## low-density a-InGaZnO4 (ρ = 5.24 g/cm³), Zn atom (bonded to 4 O; 2.66 Å from the defect) at interstitial H (charge -1; as H on metal; nearest metals Ga at 1.6 Å, Ga at 1.8 Å, Ga at 2.6 Å, Zn at 2.7 Å and Zn at 3.4 Å)
r2SCAN meta-GGA results
remark: not checked against measurements; a learned potential made the glass; usually not the lowest form at this charge; without the cell's charged background, about 0.2 eV higher per unit of positive charge; with the core hole its sign may differ
initial-state zinc 1s core-electron binding energy minus its mean value in the film without defects: 0.15 eV
initial-state ΔBE(Zn 1s) vs. the same atom without the defect: -0.11 eV